Calculated properties

At the binary-encounter-Bethe (BEB) theory on G0W0 levels//ωB97X-D3(BJ) level, gaseous TeOF3 (name: trifluorooxotellurium) (remark: not checked against measurements) shows a total electron-impact ionization cross section at 200 eV of 7.75 Å², a total electron-impact ionization cross section at 500 eV of 5.01 Å² and a total electron-impact ionization cross section at 1000 eV of 3.16 Å².
According to G0W0@ωB97X-D3(BJ)//ωB97X-D3(BJ), gaseous TeCl(NMe2) (name: chloro(dimethylamido)tellurium) (remark: not checked against measurements) has a binding energy of occupied level 8 (counted from the highest, with levels of like energy grouped) of 14.3 eV, a binding energy of occupied level 9 (counted from the highest, with levels of like energy grouped) of 15.7 eV, a binding energy of occupied level 10 (counted from the highest, with levels of like energy grouped) of 16.0 eV, a binding energy of occupied level 11 (counted from the highest, with levels of like energy grouped) of 19.0 eV, a binding energy of occupied level 12 (counted from the highest, with levels of like energy grouped) of 21.4 eV and a binding energy of occupied level 13 (counted from the highest, with levels of like energy grouped) of 23.3 eV.
According to DFT (r2SCAN), an In atom (bonded to 6 O and 1 H; to 6 O without the defect; 1.97 Å from the defect) at interstitial H (charge -1; as H on metal; nearest metals Zn at 1.7 Å, In at 2.0 Å, Zn at 2.8 Å, In at 3.3 Å and Zn at 3.4 Å) in amorphous InGaZnO_x (In/Ga/Zn molar ratio 1/1/4) (remark: not checked against measurements; a learned potential made the glass; usually not the lowest form at this charge; without the cell's charged background, about 0.2 eV higher per unit of positive charge; with the core hole its sign may differ) has an initial-state In 1s binding-energy shift (relative to its element's mean in the defect-free film) of 0.06 eV and an initial-state In 1s binding-energy shift (relative to the same atom without the defect) of -0.08 eV.
At the PBEsol ΔSCF on r2SCAN+rVV10 geometries level, a surface Ir atom (bonded to 9 Ir, and to Br and Ti of the adsorbate; 0.1 Å above the adsorbate-free surface's top heavy atom; one of 3 alike) beside intact adsorbed TiBr4 on bare Ir(111) (coverage 0.98 per nm²) (remark: its lab check passed, but had no case like this) shows a core-level Ir 4f7/2 binding energy (from the Fermi level, calibrated to one measured line) of 60.57 eV and a core-level Ir 4f7/2 binding-energy shift (relative to the substrate's own line) of -0.24 eV.
At the hybrid DFT (HSE06) level, La on Hf's site next to interstitial Li in monoclinic HfO2 in P21/c (charge +1, spin 1/2, about C1 symmetry, nucleus: Hf with 7 O at 2.01 to 2.21 Å, 2.21 Å from the atom with the most spin) (remark: the isotropic part lacks core polarization) shows an isotropic ¹⁷⁷Hf hyperfine coupling a of -9.75 MHz and an axial ¹⁷⁷Hf hyperfine coupling b (A∥ = a + 2b) of -0.41 MHz.
According to rev-vdW-DF2, the surface reaction W(C$_{6}$H$_{6}$)$_{2}$_ads → W(C$_{6}$H$_{6}$)_ads + C$_{6}$H$_{6}$_ads over W(110) (remark: this method puts whole depositions too far uphill; an adsorbate's ring lies on the surface, and has nearly left its metal) has a reaction energy (each species adsorbed separately) of -4.34 eV.
At the r2SCAN on r2SCAN+rVV10 geometries level, a C atom (in C3H9OSi; bonded to 3 H and C) of the adsorbed product of the step O-H* + SiHMe(OEt)2 → O-SiHMe(OEt)* + EtOH on amorphous SiO$_{2}$ with 4.1 OH groups/nm² (adsorbed at a surface density of 0.69 × 10¹⁴ per cm²) (remark: one small patch, and a learned potential made the glass; the surface is metastable, as it has a lower form; the product may have lower forms) shows a Bader charge of C (ground state) of 0.06 e, a Bader charge of C (with the core hole, counting its charge) of -1.12 e and an adsorbate's gain of Bader electrons with the core hole (which overstates the charge transfer) of 0.05.
According to harmonic transition-state theory on RPBE//rev-vdW-DF2, the reaction Mo(PF3)2* → Mo(PF3)* + PF3* on Si-terminated Mo5Si3(110) (remark: an earlier saddle may be higher) has a log10 of the forward rate constant in s⁻¹ (200 °C) of -6.8, a log10 of the forward rate constant in s⁻¹ (300 °C) of -3.4 and a log10 of the forward rate constant in s⁻¹ (400 °C) of -1.0.
At the LAK on r2SCAN geometries level, an O atom (bonded to 2 In and 2 Ga; to 1 In and 2 Ga without the defect; 3.98 Å from the defect) at an O vacancy with two H 3.5 and 4.1 Å away (charge 0; as two H on metals; the missing O was bonded to 1 In and 2 Ga; the metals nearest to the vacant site are Ga at 2.0 Å, In at 2.0 Å, Ga at 2.3 Å, In at 3.0 Å and In at 3.5 Å) in amorphous indium gallium oxide with an atomic In:Ga ratio of 1:2 (remark: such values missed their lab check; a learned potential made the glass) shows a quadrupole coupling C_Q of ¹⁷O of 3.01 MHz.
According to r2SCAN+rVV10, the band of the Hf-N stretch of NH2 bonded to Hf (mixed with the motion of the slab's own bonds; one mode per cell) at the reacting site after the step N-H* + N-Hf(NH2)3* → (N)2Hf(NH2)2* + NH3 (earlier: HfCl4 binds at N-H and loses Cl as HCl, then NH3 replaces the grafted group's Cl with NH2, releasing HCl (three times)) on β-Si$_{3}$N$_{4}$(0001) (NH$_{2}$: 6.0 nm⁻², NH: 6.0 nm⁻²) (cell area 1.5 nm²) (remark: the product may have lower forms; less sure, as it couples to atoms that were held) has a share of the named motion in the band of 51 %.
According to DFT (r2SCAN), Pd on La's site in rhombohedral LaAlO3 in R-3c (remark: the spin is unsure) has a local moment on the Pd atom (charge -1, in its PAW sphere) of 1.28 μB and a local moment on the Pd atom (charge -2, in its PAW sphere) of 0.83 μB.
At the optB86b-vdW on r2SCAN geometries level, In diffusion by exchange with a vacancy in TiAlN$_{2}$ in No. 141 (alloy with ordered site occupancy, diffusing atom at a N lattice site, forming a pair with a missing N atom) (remark: not checked against measurements) shows a solute-vacancy binding energy (positive if they attract) of 1.47 eV.
At the hybrid DFT (HSE06) level, the vacancy–Mn complex (V$_\text{N}$–Mn$_\text{Ga}$) in GaN (charge 0, spin 5/2, about Cs symmetry, nucleus: Ga with 4 N at 1.92 to 1.96 Å, 3.29 Å from the atom with the most spin, mean of 2 alike) shows a quadrupole coupling eQVzz/h of ⁶⁹Ga of -7.96 MHz, a field-gradient asymmetry η of 0.26, a net spin on the atom (in its Voronoi cell) of 0.007 electrons, a net s spin on the atom (in its PAW sphere) of 0.003 electrons, a net p spin on the atom (in its PAW sphere) of 0.003 electrons and a net d spin on the atom (in its PAW sphere) of 0.002 electrons.
According to r2SCAN+rVV10, one O atom on free-standing graphene with a divacancy whose 4 rim atoms each carry one H (saddle-point configuration for penetration) has a net spin moment of 0.00 μB.
At the r2SCAN+rVV10//rev-vdW-DF2 level, the reaction Si3H8* → SiH3SiH2* + SiH3* on Si-terminated NiSi2(111) precovered with 1.7 PF3 per nm² (1.15 nm² cell) (remark: the same calculation in rev-vdW-DF2 missed its lab check on clean surfaces' barriers; any barrier to entering the layer is left out; only an estimate, as no saddle converged) shows an energy of the transition state relative to the gas-phase reactant of 0.25 eV.
According to r2SCAN+rVV10, a free-standing (100) film of 6 cation layers cut from polar orthorhombic (Pca21) HfO2 (polar axis c, 1×2 cell, bare, doped with 1 La for Hf and 1 F for O per 51 Å² cell, dopants in the second cation layer) (remark: not checked against measurements) has a shortest distance from La to F of 2.36 Å and a mean change in the bond vectors far from the dopants of 0.02 Å.
According to RPBE//r2SCAN+rVV10, the reaction Ge* + SiCl4(g) → [1 Si in Ge's place]* + GeCl4(g) at a top Ge atom (originally bonded to 5 O) on bare (110) surface of rutile GeO$_{2}$ (1.43 nm² surface cell) (remark: not checked against measurements; sensitive to the slab's thickness) has a reaction energy of the conversion of -1.31 eV.
According to optB86b-vdW on r2SCAN geometries, Cu diffusion by exchange with a vacancy in ZrSi$_{2}$ in No. 63 (substitutional on the Si site, bound to V_Si, lattice parameters c < a < b) (remark: not checked against measurements) has a solute-vacancy binding energy (positive if they attract) of -0.25 eV.
According to DFT (r2SCAN), an O atom (bonded to 3 In; 3.10 Å from the defect) at an O vacancy holding one H (charge +1; as H on metal; the missing O was bonded to 1 In, 1 Ga and 1 Zn; nearest metals Ga at 1.7 Å, In at 2.3 Å, Zn at 2.4 Å, In at 3.3 Å and Zn at 3.3 Å) in amorphous InGaZnO_x (In/Ga/Zn molar ratio 2/1/2) (remark: such values missed their lab check; a learned potential made the glass) has a quadrupole coupling C_Q of ¹⁷O of 4.19 MHz and a field-gradient asymmetry η of 0.71.
At the PBEsol + non-self-consistent spin-orbit coupling on rescaled r2SCAN geometries level, a free-standing (112) nanofilm (thickness 1.88 nm) of Al$_{3}$Hf in No. 139 (Al3Ti-type (D0₂₂), 8 atomic layers, at 300 K, current direction [1$\bar{1}$0]) (remark: not checked against measurements) shows a ballistic conductance per width of 6.65 G₀/nm, a ballistic conductance per cross-sectional area of 0.275 ×10¹⁵ S/m², a ratio to the bulk's ballistic conductance per area of 0.602 and a ratio to the bulk's conductivity (at the same constant relaxation time) of 0.364.
At the transition-state theory on HSE06-D3(BJ)//r2SCAN+rVV10 level, the etch step (*Ge)(*Si)GeCl2 + Cl(g) → (*Ge)GeCl3 + *Si• (Cl• breaking the Ge-Si back bond, from the Ge side; once the site has reacted with 1 Cl2) on Si$_{0.5}$Ge$_{0.5}$(100)-(2×1) with its dimer atoms each bearing one Cl (at a site where one Ge atom starts bonded to Cl at 2.18, Cl at 2.27, Si at 2.44, Ge at 2.53 Å, 1.22 nm² cell) (remark: this method missed its lab check on barriers; includes the strain of a crowded layer; one random arrangement of the alloy; semilocal DFT tends to lower or remove radicals' barriers; the path was followed in a higher electronic state; the saddle may be that of another motion; without the halogen atom's spin-orbit coupling) shows a log10 of the rate of crossing the barrier in s⁻¹ (from the gas at 1 Torr, per free site, 25 °C) of 4.2, a log10 of the rate of crossing the barrier in s⁻¹ (from the gas at 1 Torr, per free site, 250 °C) of 4.2 and a log10 of the rate of crossing the barrier in s⁻¹ (from the gas at 1 Torr, per free site, 600 °C) of 4.3.
At the HSE06 on r2SCAN geometries level, an O atom (neighbours Zn at 1.95 Å (which has 5 O), Zn at 1.99 Å (4 O), Zn at 2.02 Å (4 O), In at 2.08 Å (4 O); 2.54 Å from the defect) at interstitial H (charge -1; as H on metal; nearest metals Zn at 1.7 Å, In at 1.9 Å, In at 2.8 Å, Zn at 2.8 Å and Zn at 2.9 Å) in amorphous indium zinc oxide with an atomic In:Zn ratio of 1:5 (remark: such values missed their lab check; a learned potential made the glass; usually not the lowest form at this charge) shows a quadrupole coupling C_Q of ¹⁷O of 1.47 MHz and a field-gradient asymmetry η of 0.63.
At the DFT (r2SCAN) level, an O atom (bonded to 2 Ga and 2 Zn; 2.80 Å from the defect) at interstitial H (charge -1; as H on metal; nearest metals Ga at 1.6 Å, Zn at 2.2 Å, Zn at 2.8 Å, Ga at 2.9 Å and Ga at 3.0 Å) in amorphous Ga-Zn oxide (Ga:Zn = 5:1) (remark: not checked against measurements; a learned potential made the glass; usually not the lowest form at this charge; without the cell's charged background, about 0.2 eV higher per unit of positive charge; with the core hole its sign may differ) shows an initial-state O 1s binding-energy shift (relative to its element's mean in the defect-free film) of 0.13 eV and an initial-state O 1s binding-energy shift (relative to the same atom without the defect) of 0.20 eV.
At the hybrid DFT (HSE06) level, interstitial Na near the interface of SiO2 on Si3N4 (1.6 Å into the amorphous SiO2 from interface 2, bonded to 3 O at charge +1, Fermi level at the VBM of amorphous Si3N4, against bcc Na) (remark: one site in one model; a hybrid's energy for a metal is a doubtful reference; not checked against measurements) shows a formation energy (charge +1) of -3.27 eV.